Simulation summary

non-crystalline SiO2 carrying 4.1 OH per nm² of surface, adsorbed product of the step O-H* + O-VOCl2* → (O)2VOCl* + HCl (earlier: VOCl3 binds at O-H and loses Cl as HCl), coverage 0.69 per nm²
functional: r2SCAN on r2SCAN+rVV10 geometries
remark: one small patch, and a learned potential made the glass; the surface is metastable, as it has a lower form; the product may have lower forms
ΔVL on adsorption with respect to the adsorbate-free substrate: 0.23 eV

hydroxyl-terminated monoclinic HfO2 (-111) (terminal OH: 2.3 nm⁻², bridging OH: 2.3 nm⁻², H2O: 2.3 nm⁻²), adsorbed product of the step O-H* + InMe3 → O-InMe2* + CH4, coverage 0.76 per nm²
functional: r2SCAN on r2SCAN+rVV10 geometries
remark: the product may have lower forms
ΔVL on adsorption with respect to the adsorbate-free substrate: -0.10 eV